Calculated properties

r²SCAN+rVV10 run on La₈SnBi₅ (101) surface [I4̄, No. 82], top layer LaBi, then 2 La finished: work function Φ = 3.1 eV